DFT results

a-Nb2O5, one H2 molecule, at one cell's bottleneck, in a ring of 6 Nb and 6 O atoms, centred 2.01 Å from the nearest atom of the undisturbed glass, closest contact H to O 2.27 Å, at the transition state
functional: r2SCAN+rVV10
remark: a learned potential made the glass; bonds of the glass change
rigid-host harmonic ω_max of the guest: 4400 cm-1
2nd largest harmonic wavenumber of the guest species with the host immobilized: 580 cm-1
3rd largest harmonic wavenumber of the guest species with the host immobilized: 420 cm-1
4th largest harmonic wavenumber of the guest species with the host immobilized: 330 cm-1
5th largest harmonic wavenumber of the guest species with the host immobilized: 220 cm-1